Calculated properties

GeSiS₄ (space group I4̄, no. 82) / r2SCAN (remark: signs depend on the cell's orientation) / d14: 0.3 pC/N / d15: 0.2 pC/N / d31: -0.2 pC/N / d36: 10.3 pC/N
Na3Ca3AlSb4 (space group P63mc) / r2SCAN+rVV10 and r2SCAN (remark: signs depend on the cell's orientation) / d15: 1.4 pC/N / d31: 6.3 pC/N / d33: -14.7 pC/N
NiScTeO₆ (space group P4₂nm, no. 102) / r2SCAN+U and HSE06 (remark: signs depend on the cell's orientation) / d15: -12.0 pC/N / d31: -2.2 pC/N / d33: 2.0 pC/N
NaLa2(CO3)3F (space group P-6m2) / r2SCAN (remark: signs depend on the cell's orientation) / d22: -6.1 pC/N
La₃Cu₃Sb₄ (space group I4̄3d, no. 220) / r2SCAN (remark: signs depend on the cell's orientation) / d14: -8.6 pC/N
Cu₂HgSiTe₂S₂ (space group C2, no. 5) / r2SCAN (remark: signs depend on the cell's orientation) / d34: -2.9 pC/N / d36: -8.4 pC/N
MgAl₂SiN₄ (space group I4̄2m, no. 121) / r2SCAN (remark: signs depend on the cell's orientation) / d14: -2.7 pC/N / d36: -5.2 pC/N
Ba₂BiInSe₅ (space group Cmc2₁, no. 36) / r2SCAN+rVV10 and r2SCAN (remark: signs depend on the cell's orientation) / d15: 8.8 pC/N / d24: 7.6 pC/N / d31: 0.9 pC/N / d32: 9.3 pC/N / d33: -6.4 pC/N
V₃O₄F₂ (space group Pmn2₁, no. 31) / PBEsol+U (remark: signs depend on the cell's orientation) / d15: -3.1 pC/N / d24: -0.7 pC/N / d31: 1.2 pC/N / d32: 0.5 pC/N / d33: -1.4 pC/N
V₃Si₂O₈ (space group Pc, no. 7) / r2SCAN+U and HSE06 (remark: signs depend on the cell's orientation) / d31: 1.1 pC/N / d32: -0.3 pC/N / d33: -0.7 pC/N / d35: 2.1 pC/N
Ba₄OCl₆ (space group P6₃mc, no. 186) / r2SCAN+rVV10 and r2SCAN (remark: signs depend on the cell's orientation) / d15: 3.6 pC/N / d31: 4.8 pC/N / d33: -14.3 pC/N
Ba₃NbO₆ (space group P1, no. 1) / r2SCAN and HSE06 (remark: signs depend on the cell's orientation) / d11: 7.4 pC/N / d12: 11.1 pC/N / d13: -14.7 pC/N / d14: 6.2 pC/N / d15: 14.7 pC/N / d16: 14.0 pC/N
alpha′-Ga₂S₃ (space group Cc, no. 9) / r2SCAN (remark: signs depend on the cell's orientation) / d31: 0.3 pC/N / d32: 1.6 pC/N / d33: -0.7 pC/N / d35: 1.0 pC/N
ZrTiO₄ (space group P1, no. 1) / r2SCAN (remark: signs depend on the cell's orientation) / d21: -1.2 pC/N / d22: -1.3 pC/N / d23: 0.7 pC/N / d24: -3.9 pC/N / d25: -0.4 pC/N / d26: -0.3 pC/N
SrIrTeO6 (space group P312) / r2SCAN and HSE06 (remark: signs depend on the cell's orientation) / d14: -2.1 pC/N / d22: -1.3 pC/N
rhombohedral LaWN₃ / r2SCAN (remark: signs depend on the cell's orientation) / d15: -301 pC/N / d22: -82.2 pC/N / d31: -1.0 pC/N / d33: -15.4 pC/N
Ni₃TeO₆ (space group R3, no. 146) / r2SCAN+U and HSE06 (remark: signs depend on the cell's orientation) / d11: 0.8 pC/N / d14: -1.1 pC/N / d15: 2.9 pC/N / d22: 0.3 pC/N / d31: 0.1 pC/N / d33: 0.8 pC/N
CsTmSiS₄ (space group P2₁2₁2₁, no. 19) / r2SCAN+rVV10 and r2SCAN (remark: signs depend on the cell's orientation) / d14: 0.6 pC/N / d25: 3.5 pC/N / d36: -2.0 pC/N
La₃InS₆ (space group Cmc2₁, no. 36) / r2SCAN+rVV10 and r2SCAN (remark: signs depend on the cell's orientation) / d15: 4.5 pC/N / d24: 2.2 pC/N / d31: 0.1 pC/N / d32: -1.1 pC/N / d33: 0.7 pC/N
BaLaNiNbO6 (space group P1) / r2SCAN+U and HSE06 (remark: signs depend on the cell's orientation) / d11: -4.4 pC/N / d12: 3.8 pC/N / d13: -1.5 pC/N / d14: 0.0 pC/N / d15: -3.0 pC/N / d16: 1.4 pC/N
Ge₅Si₁₁ (space group P1, no. 1) / r2SCAN (remark: signs depend on the cell's orientation) / d21: 0.0 pC/N / d22: 0.0 pC/N / d23: 0.0 pC/N / d24: 0.0 pC/N / d25: 0.0 pC/N / d26: 0.0 pC/N
La3AuGeS7 (space group P63) / r2SCAN (remark: signs depend on the cell's orientation) / d14: -2.5 pC/N / d15: -6.6 pC/N / d31: -5.5 pC/N / d33: 9.4 pC/N
Mg₂SiSe₄ (space group I4̄2m, no. 121) / r2SCAN+rVV10 and r2SCAN (remark: signs depend on the cell's orientation) / d14: 8.1 pC/N / d36: 22.8 pC/N
Gd₂Ge₂O₇ (space group P1, no. 1) / r2SCAN and HSE06 (remark: signs depend on the cell's orientation) / d21: 0.0 pC/N / d22: -3.6 pC/N / d23: 4.4 pC/N / d24: -2.5 pC/N / d25: -1.1 pC/N / d26: 5.6 pC/N